Calculated properties

At the optB86b-vdW on r2SCAN geometries level, dissolved Cd in V2N (P-31m) (rich limits set by the pure elements or spontaneous vacancies, ignoring other compounds) (remark: the same calculation in r2SCAN missed its lab check) shows an equilibrium activation energy of diffusion by V vacancies, from its most stable site (V-rich) of 5.13 eV and an equilibrium activation energy of diffusion by V vacancies, from its most stable site (N-rich) of 3.48 eV.